We ran DFT (r2SCAN) on Mn₂Be (112) [I4/mcm] and found that its surface energy is 2.20 J/m².

When Bi2CoO5 [P1] (no spin) is calculated with r2SCAN+U+rVV10, the volume is 12.9 Å³ per atom.

We ran DFT (r2SCAN) on CoNi [P-6m2] and found that its formation energy is 0.01 eV per atom.

When Sr₁₂Pb₄Po₃Te₁₃ [Im3̄m] is calculated with HSE06 with spin-orbit coupling, the excess of the least direct gap over the band gap by HSE06 with spin-orbit coupling is 0.34 eV and the narrowing of HSE06's band gap by spin-orbit coupling is 1.51 eV.

We ran DFT (r2SCAN) on vanadium dioxide fluoride (VO₂F) [C2] and found that its formation energy is -2.62 eV per atom.

Experimentally, TiNi (phase not stated) has a formation enthalpy of -16.05 kcal/mol (298 K). We ran DFT (r2SCAN) on titanium nickelide (TiNi) [Cc] and found that its formation energy is -0.37 eV per atom.

When ordered Sn₀.₈Ge₀.₂ (013) [Imma] is calculated with DFT (r2SCAN), the surface energy is 0.76 J/m².

We ran hybrid DFT (HSE06) on trigonal Cs3Sb2Br9 [P-3m1] and found that its formation energy is -1.29 eV per atom.